Simulation summary

compound, space group, method, transverse speed of sound in a polycrystal [km/s], elastic Debye temperature [K]
Ag2HgSiS4, #31, GGA-PBEsol, 1.792, 216.1
Y3ScAs3S, #38, PET-OMAD-S (machine-learned potential), 3.193, 376.4
Ag2InAlSeS3, P1, GGA-PBEsol, 1.916, 226.2
Ba3SrO8, #44, GGA-PBEsol, 1.802, 224.7
MgCdGe2Bi3As, #1, PET-OMat-S (machine-learned potential), 1.387, 144.3
Ba4SeSH4, Cmmm, GGA-PBEsol, 1.916, 225.7
Hf2N2Te, #71, GGA-PBEsol, 2.462, 307.7
RbFeTe2, #15, GGA-PBEsol, 1.194, 124.3